r²SCAN+rVV10 predicts that CdZr2Al [P4/mmm] has a DOS near EF (about ±0.2 eV) of 0.668 states/eV per atom and a mean carrier speed at the Fermi energy of 3.940 10⁵ m/s.

optB88-vdW gives Pd8Te [I4/mmm] ([001] axis strained uniaxially by -2%) a DOS near EF (about ±0.2 eV) of 1.036 states/eV per atom.

GGA-PBEsol predicts that ScCuAg2 [P4mm] has a DOS near EF (about ±0.2 eV) of 0.447 states/eV per atom, a mean carrier speed at the Fermi energy of 5.436 10⁵ m/s, a polycrystalline shear modulus in the Voigt-Reuss-Hill approximation of 35.99 GPa, an E_Hill of 97.28 GPa, a C11 of 126.4 GPa and a C12 of 104.7 GPa.

LDA predicts that Al2Ag2Mg [C2/m] (+1.2% biaxial strain parallel to (001)) has a DOS near EF (about ±0.2 eV) of 0.247 states/eV per atom and a mean biaxial stress (tension positive) of 1.017 GPa.

LDA predicts that Ir2CaO6 [P-31m] has a DOS near EF (about ±0.2 eV) of 0.846 states/eV per atom, a spin polarization near EF of 60.29 % and a highest spin moment of any atom of 0.412 μ_B.

LDA predicts that Zr2CS MAX phase has a DOS near EF (about ±0.2 eV) of 0.203 states/eV per atom.

MGGAC gives Co3Si [Pm-3m] (+0.75% biaxial strain parallel to (111)) a DOS near EF (about ±0.2 eV) of 1.291 states/eV per atom, a mean carrier speed at the Fermi energy of 2.472 10⁵ m/s, a spin polarization near EF of -67.39 % and a highest spin moment of any atom of 1.656 μ_B.

HSE06 gives ZnY2ScC [P4/mmm] a DOS near EF (about ±0.2 eV) of 0.543 states/eV per atom, a polycrystalline shear modulus in the Voigt-Reuss-Hill approximation of 64.74 GPa, an E_Hill of 154.1 GPa, a C11 of 171.3 GPa, a C12 of 28.20 GPa and a C13 of 38.53 GPa.

r²SCAN+rVV10 gives Pt5Mn [Cmmm] (+2% biaxial strain parallel to (010)) a DOS near EF (about ±0.2 eV) of 0.818 states/eV per atom, a spin polarization near EF of 21.29 % and a highest spin moment of any atom of 4.176 μ_B.

r²SCAN predicts that LaAuSb2 [P4/nmm] (remark: doubtful) has a DOS near EF (about ±0.2 eV) of 0.246 states/eV per atom.

HISS predicts that Ca2N2H [C2/c] (lattice fixed to that of Ba2N2H) (remark: doubtful: the k-mesh, or the interpolation on it, may be too coarse) has a DOS near EF (about ±0.2 eV) of 0.181 states/eV per atom.

r²SCAN gives A15 Cr3Si a DOS near EF (about ±0.2 eV) of 0.649 states/eV per atom.